{"formula": "reaction of Si(NHSiH3)(NH2)2-NH2 (cluster model of silicon nitride) with HO2⁻ in water that cleaves the Si-N bond of the cluster while leaving the O-O bond of HO2⁻ intact", "case": "3 extra explicit H2O, [etchant] = 1 M, associative pathway", "xc": "ωB97M-V/C-PCM//B3LYP-D4", "remark": "this method missed its lab check", "product-complex free energy at 25 °C, referenced to the free reactants [kJ mol⁻¹]": -15.9}
{"formula": "NH2O⁻ attack on Si(SiH3)(OH)2-H (a cluster representing silicon) with Si–H cleavage in water", "case": "3 extra explicit H2O, [etchant] = 1 M, associative pathway", "xc": "PBE0-D3(BJ)/SMD//B3LYP-D4", "remark": "this method missed its lab check", "product-complex free energy at 25 °C, referenced to the free reactants [kJ mol⁻¹]": -88.6}
{"formula": "aqueous cleavage of the Si-H bond of Si-H on the dimer of a nine-atom cage cut from Si(100) and capped with H (a cluster model of silicon) by HF with H3O⁺", "case": "3 additional explicit water molecules, 1 M preassociated etchant, direct pathway without adduct formation", "xc": "ωB97M-V/C-PCM//B3LYP-D4", "remark": "this method missed its lab check; a structure keeps a stray imaginary mode", "product-complex free energy at 25 °C, referenced to the free reactants [kJ mol⁻¹]": -31.5}
{"formula": "H3O⁺-assisted cleavage of the Si–N bond of Si(NH2)(OH)2-NHSiH3 (a Si3N4 model cluster) by H3PO4 in water", "case": "3 more waters included explicitly, 1 mol dm⁻³ etchant with its components already associated, proceeds associatively", "xc": "ωB97M-V/C-PCM//B3LYP-D4", "remark": "this method missed its lab check", "product-complex free energy at 25 °C, referenced to the free reactants [kJ mol⁻¹]": -64.5}